At the DFT-PBEsol level, Zr3PdNiCuAl3 (space group P-6) shows a mean atomic volume of 16.4 Å^3/atom.

At the DFT (r2SCAN) level, the point defect F_O in CuO (space group P42/mmc) (x_F = 25%) shows a D(E) averaged from about 0.4 eV below to about 0.4 eV above EF of 0.672 states/eV per atom.

According to TASK, AuInTe2 (space group Pccm) has an average electron effective mass of 0.30 m_0.

At the BLYP level, BaSnO3 (space group C2/c) (remark: doubtful: it includes the strain energy of another functional's geometry) shows a formation energy per atom of -2.08 eV per atom.

At the LDA+U level, MgVO3 (space group Cmcm) (remark: doubtful) shows a computed largest eigenvalue gap in the neighborhood of the Fermi level of 3.069 eV.

At the DFT (r2SCAN) level, TiCo2Al2 (space group I4mm) shows a D(E) averaged from about 0.2 eV below to about 0.2 eV above EF of 0.685 states/eV per atom.

At the DFT-PBEsol level, a (10-10) film of AgTl2VCl6 (about 12 Å thick (on the ordered crystal's own axes)) shows a computed Eg of 0.00 eV.

At the DFT (r2SCAN) level, MgY2Rh3(10-10) (space group P-3m1) (thickness t = 4.0 Å) shows an E_surf of 1.57 J/m^2.

According to DFT (r2SCAN), the point defect Pb_Ga (next to 2 Ga, 3 Hf and 4 Zr) in HfZrGa2 (space group Cc) (substituted fraction x = 1/16) has an a of 5.470 Å, a length of lattice vector b of 5.470 Å, a unit cell dimension c of 10.59 Å, an avg. dopant–NN distance (9 neighbors) of 2.900 Å and a relative change in volume per atom of 1.686 %.

According to DFT (r2SCAN), Zn4SSe3(010) (space group Cm) (thickness t = 9.8 Å) has an electron affinity of 3.56 eV.

According to DFT (r2SCAN), Ba4Bi2S(001) (space group C2/m) (thickness t = 8.4 Å) has a valence band maximum below the vacuum level of 2.97 eV.

At the HISS level, Co3Pt2Ni4(100) (space group C2/m) (thickness t = 11.4 Å) shows a work function Φ of 4.38 eV.